Simulation summary

monoclinic HfO2, Ni interstitial, charge +1, spin 1/2, about Ci symmetry, nucleus: Ni with 4 O at 1.98 to 1.99 Å and 2 Hf at 2.47 to 2.48 Å, part of the defect and with the most spin | HSE06 hybrid DFT (remark: not checked against measurements) | quadrupole coupling eQVzz/h of ⁶¹Ni -16.6 MHz | field-gradient asymmetry η 0.65
gas-phase reaction TiCp(OMe)3 + H2O → Ti(OH)(OMe)3 + CpH | transition-state theory on ωB97M-V//PBE0-D3(BJ) (remark: not checked against measurements; the barrier from the reactants' complex may be much higher) | log10 of the rate per molecule in s⁻¹ under 100 Pa of the co-reactant (200 °C) -7.2 | log10 of the rate per molecule in s⁻¹ under 100 Pa of the co-reactant (300 °C) -5.6 | log10 of the rate per molecule in s⁻¹ under 100 Pa of the co-reactant (400 °C) -4.4
non-crystalline In–Ga–Zn oxide with [In]:[Ga]:[Zn] = 2:1:2, O atom (bonded to 2 In, 1 Ga and 1 Zn; 3.16 Å from the defect) at an O vacancy holding one H (charge +1; as H on metal; the missing O was bonded to 3 In and 1 Ga; nearest metals Ga at 1.9 Å, In at 2.2 Å, In at 2.4 Å, In at 2.5 Å and Ga at 3.4 Å) | r2SCAN meta-GGA (remark: such values missed their lab check; a learned potential made the glass) | quadrupole coupling C_Q of ¹⁷O 2.78 MHz | field-gradient asymmetry η 0.47
TiBr4/Mo(110), clean surface, molecularly adsorbed at 0.89 per nm² | vdW-DF2 (remark: the same calculation in r2SCAN+rVV10 missed its lab check; partly dissociated, with a bond stretched by over 18%; at best metastable, as a reacted form is lower in r2SCAN+rVV10) | adsorption energy (negative if bound) -2.69 eV
solid Cu(hfac)2, molecular solid crystallizing in P-1, primitive cell containing 1 formula unit | rev-vdW-DF2 (remark: this method missed its lab check on differences between like compounds; this functional's sublimation energies depend on the pseudopotentials) | static sublimation energy (no vibrations) 112.7 kJ/mol | sublimation enthalpy at 298 K 107.0 kJ/mol | energy to separate the crystal into unrelaxed molecules 116.8 kJ/mol | energy change of a free molecule on relaxing from its shape in the crystal -4.1 kJ/mol
gas-phase dissociative electron attachment e⁻ + TeMe(SiH3) → TeMe⁻ + SiH3 | r²SCAN-D4//ωB97X-D3(BJ) (remark: not checked against measurements) | thermochemical threshold energy at 0 K 0.86 eV
non-crystalline In–Ga–Zn oxide with [In]:[Ga]:[Zn] = 4:2:3, Zn atom (bonded to 4 O; 3.95 Å from the defect) at interstitial H (charge -1; as H on metal; nearest metals In at 1.9 Å, In at 1.9 Å, Zn at 3.5 Å, Zn at 3.5 Å and In at 3.6 Å) | HSE06 on r²SCAN geometries (remark: such values missed their lab check; a learned potential made the glass; usually not the lowest form at this charge; includes a lasting rearrangement of the glass) | quadrupole coupling C_Q of ⁶⁷Zn -25.4 MHz
amorphous SiO2 film surface with an areal OH density of 4.1/nm², reaction C4H10O3P* + H* → C4H10 + HO3P* at a full inhibitor layer of butylphosphonic acid (bound by BuPO3H2 + OH* → PC4H10O3* + H2O; 3.4 per nm²), 1.45 nm² surface unit cell | ωB97M-V//r²SCAN+rVV10 (remark: r2SCAN+rVV10 missed its lab check on layers' densities and losses; one patch of a glass that a learned potential made; other bonds change too; the slab has a lower form) | reaction energy (to the adsorbed products) 2.51 eV | reaction energy (to the separated products) 3.07 eV | desorption energy of the gaseous product 0.57 eV